DFT results

- triclinic C14H16N2S6 [P-1], at 4 GPa: r²SCAN+D3(BJ) me* 1.36 m0
- trigonal AgCsF6Li [P-31c]: r²SCAN volumetric mass density 3.784 g/cm^3, ⟨dNN⟩ 2.096 Å, lattice parameter along the a axis 5.268 Å, unit-cell parameter c 13.21 Å, average nearest-neighbor distance at the 6-coordinate Cs site 2.932 Å
- ZrScGa4 [P6/mmm]: PET-OMat-S (machine-learned potential) mean atomic volume 17.8 A^3/atom
- trigonal S2Se2TiZr [P-3m1]: rVV10 C33 46.26 GPa, C44 11.88 GPa, ν_VRH 0.244